r²SCAN predicts that the (110) face of In2CdGeN4 [Pmn21] has an IP of 5.25 eV.
r²SCAN+rVV10 gives the (0001) face of DyH2Cl [P-3m1] (remark: 4f levels left out) an IP of 5.41 eV.
r²SCAN predicts that the (100) surface of ThSiSeS3 [C2] has an IP of 6.26 eV.
r²SCAN+rVV10 predicts that the (001) face of SrN2O6 [P21/c] has an IP of 8.05 eV.
r²SCAN predicts that the (2-1-16) face of V2Ni6O9 [R-3] has an IP of 3.64 eV.
r²SCAN predicts that the (201) face of PdZn2O4 [Cmmm] has an IP of 5.75 eV.
r²SCAN gives the (010) surface of CaLaGaHfO6 [Pc] an IP of 6.29 eV.
r²SCAN gives the (110) face of BeZnSe2 [Pmc21] an IP of 6.04 eV.
r²SCAN predicts that the (01-12) face of Ir3Al3Bi4La2O18 [P-3] has an IP of 4.16 eV.
r²SCAN predicts that the (310) face of Ir8Sc7Na15O30 [C2/m] has an IP of 3.59 eV.
r²SCAN predicts that the (100) surface of Mg2RhHfTaO8 [C2] has an IP of 4.94 eV.
r²SCAN+rVV10 gives the (100) surface of La6CuW2O13Cl5 [P-1] an IP of 5.32 eV.